crystal  space group  functional  main component V_zz of the EFG tensor at Zn [×10²¹ V/m²]  asymmetry parameter of the electric field gradient at Zn  magnitude of the Zn quadrupole coupling constant [MHz]  max. NQR freq. (Zn) [MHz]
ZnTi2Ge3  Amm2, No. 38  DFT (r2SCAN)  0.38  0.70  1.11  0.308